Formula  Space group  Functional  Elastic constant (C11) [GPa]  Elastic constant (C12) [GPa]  Elastic constant (C13) [GPa]  Elastic constant (C22) [GPa]  Elastic constant (C23) [GPa]  Elastic constant (C33) [GPa]
Al3 Ir1 Sc6  P21/m  r²SCAN  150  52.9  35.1  156  59.0  150